| formula | space group | system | method | result |
|---|---|---|---|---|
| CrPCl | - | 2D sheet, uniaxial strain of +2% in the sheet plane, transverse to the shortest primitive vector | PBEsol | largest on-site spin moment 2.149 μB; E_strain 2.192 meV/atom; uniaxial stress as force per unit width (positive for tension) 1.024 N/m |
| 2H-MoTe2 | P63/mmc | at 1 GPa | rev-vdW-DF2 | lowest zone-centre optic mode frequency (negative when imaginary) 28.19 1/cm |